DFT results

## Ag₆Au₂Li₃ (C2/m)
r2SCAN meta-GGA results
avg. distance from Au to its 12 NNs: 2.854 Å
avg. distance from Ag to its 12 NNs: 2.858 Å

## Au₃Pt₄Zn (Fmm2)
r2SCAN meta-GGA results
avg. distance from Au to its 12 NNs: 2.835 Å

## Au₂CoNi₃Pd (Imm2)
DFT (PBEsol) results
avg. distance from Au to its 12 NNs: 2.692 Å

## Au₅Cu₃In (Imm2)
r2SCAN meta-GGA results
avg. distance from Au to its 12 NNs: 2.854 Å

## Ag₂AlAu₆ (Immm)
r2SCAN meta-GGA results
avg. distance from Au to its 12 NNs: 2.897 Å

## Au₃Pd₅Rh (Imm2)
r2SCAN meta-GGA results
avg. distance from Au to its 12 NNs: 2.817 Å

## AgAu₃Ti₂ (Imma)
r2SCAN meta-GGA results
avg. distance from Au to its 12 NNs: 2.950 Å

## AgAuIrZn₆ (Cm)
r2SCAN meta-GGA results
avg. distance from Au to its 12 NNs: 2.783 Å
avg. distance from Ag to its 12 NNs: 2.785 Å